Computed values

Formula & Symmetry & Method & net spin moment [μB/atom] \\
\hline
Hf2TiMoC4 & P2/m & DFT-r2SCAN & 0.00 \\